DFT results

* wurtzite AlN in P63mc, S on N's site next to a vacancy of N, charge -1, spin 1/2, about C1 symmetry, nucleus: N with 4 Al at 1.86 to 1.97 Å, 4.7 Å from the atom with the most spin: HSE06 isotropic part of the nitrogen-14 hyperfine tensor 22.1 MHz, nitrogen-14 anisotropic hyperfine parameter (A∥ − a)/2 1.72 MHz, e²Qq/h (¹⁴N) -0.43 MHz, η_EFG 0.36, Voronoi atomic spin population ρ 0.041 electrons, spin-up minus spin-down s occupation in the atom's PAW sphere 0.007 electrons